First-principles data

rhombohedral ZrNb$_{3}$O$_{6}$ in R$\bar{3}$, #148, Sc$_{Zr}$ defect, on 1 of 4 sublattice sites by DFT-PBEsol (remark: doubtful: the moment doesn't fit the electron count, so bands are partly filled on this k-mesh) => net spin moment of the cell 0.710 μB, largest spin moment on one atom 0.049 μB
MgGaAlO4 in Cm, neutral Al vacancy (6-fold site), 28-atom cell by PBEsol+SOC => net spin moment of the cell 3 μB, largest spin moment on one atom 0.557 μB, largest orbital moment on one atom, in size 0.004 μB
hexagonal magnesium boron nitride in P6$_{3}$/mmc, #194, Pt$_{B}$ defect, on 1 of 6 sublattice sites by MS-PBEl => net spin moment of the cell 1 μB, largest spin moment on one atom 0.392 μB
triclinic Mg$_{2}$Nb$_{2}$O$_{7}$ in P$\bar{1}$, #2, Nb$_{i}$[0] defect, 44-atom supercell by DFT-PBEsol => net spin moment of the cell 1 μB, largest spin moment on one atom 0.248 μB
monoclinic Tl$_{4}$SiS$_{4}$ in Cc, #9, Hg$_{Tl}$ defect (site 1 of 4), on 1 of 16 sublattice sites by r²SCAN+rVV10 => net spin moment of the cell 1 μB, largest spin moment on one atom 0.197 μB
rosiaite-type manganese antimonate, Mn$_{i}$[0] defect, 27-atom supercell by r²SCAN+rVV10 => net spin moment of the cell 20 μB, largest spin moment on one atom 4.526 μB
monoclinic lanthanum tantalate in P2$_{1}$/c, #14, Cd$_{Ta}$ defect, on 1 of 4 sublattice sites by PBEsol+SOC (remark: doubtful: the moment doesn't fit the electron count, so bands are partly filled on this k-mesh) => net spin moment of the cell 1.553 μB, largest spin moment on one atom 0.475 μB, largest orbital moment on one atom, in size 0.004 μB
triclinic CoBiAsO$_{5}$ in P$\bar{1}$, #2, Co$_{As}$[0] defect, 32-atom supercell by r²SCAN+rVV10 => net spin moment of the cell 18 μB, largest spin moment on one atom 2.925 μB